DFT results

Compound & Space group & System & Theory & Remark & Result \\
\hline
hexagonal YbNiAl & P-62m, hexagonal & (10-10) surface, 5.7 Å film & DFT-HSE06 & doubtful & density of states within about 0.2 eV of the Fermi level 0.371 states/eV per atom \\
rhombohedral HfZrAsP & R3m, rhombohedral & - & N12 & - & density of states within about 0.2 eV of the Fermi level 0.137 states/eV per atom \\
cubic PtPdCu2 & Fm-3m, cubic & - & DFT-r2SCAN & - & density of states within about 0.2 eV of the Fermi level 1.139 states/eV per atom; mean Fermi velocity 2.137 10⁵ m/s \\
TiCu2 & - & slab cut parallel to the (10-10) plane, about 7 Å thick, with Ag for the outermost Cu & DFT-r2SCAN & - & density of states within about 0.2 eV of the Fermi level 0.927 states/eV per atom \\
trigonal ZrNb2CN2 & P-3m1, trigonal & - & TM & - & density of states within about 0.2 eV of the Fermi level 0.401 states/eV per atom \\
monoclinic NbMo4SSe9 & Cm, monoclinic & 2D slab, 2 layers & mTASK & - & density of states within about 0.2 eV of the Fermi level 0.319 states/eV per atom \\
SiTe & P-3m1 & sheet, 4 layers & rVV10 & - & density of states within about 0.2 eV of the Fermi level 0.124 states/eV per atom \\
monoclinic Ir2Co & C2/m, monoclinic & (100) surface, 14.0 Å film & DFT-HSE06 & - & density of states within about 0.2 eV of the Fermi level 0.562 states/eV per atom; spin polarisation near the Fermi level -15.38 %; largest spin moment on one atom 2.378 μB \\